Calculated properties

Crystal & System & Method & Remark & C_Q(⁷¹Ga) [MHz] & Asymmetry ηQ of the quadrupole coupling tensor \\
\hline
low-density a-InGaZnO₄ model with ρ = 5.53 g·cm⁻³ & Ga atom (bonded to 4 O; 3.04 Å from the defect) at an O vacancy holding one H (charge -1; as H on metal; the missing O was bonded to 2 In, 1 Ga and 1 Zn; nearest metals Zn at 1.6 Å, In at 2.0 Å, In at 2.7 Å, Ga at 3.3 Å and Zn at 3.4 Å) & r2SCAN & such values missed their lab check; a learned potential made the glass; metals trap two of the electrons, and in HSE06 such forms are almost never as stable as charge +1; includes a lasting rearrangement of the glass & -20.6 & 0.63 \\